low-density amorphous structure of InGaZnO$_4$ at 4.75 grams per cubic centimetre, O atom (bonded to 1 In and 2 Ga; 2.82 Å from the defect) at an O vacancy holding one H (charge -1; as H on metal; the missing O was bonded to 1 In, 2 Ga and 1 Zn; nearest metals Ga at 1.9 Å, Ga at 2.2 Å, In at 2.3 Å, Ga at 2.9 Å and Zn at 3.0 Å)
functional: HSE06 on r2SCAN geometries
remark: such values missed their lab check; a learned potential made the glass; metals trap two of the electrons, and in HSE06 such forms are almost never as stable as charge +1
¹⁷O QCC (C_Q): 5.78 MHz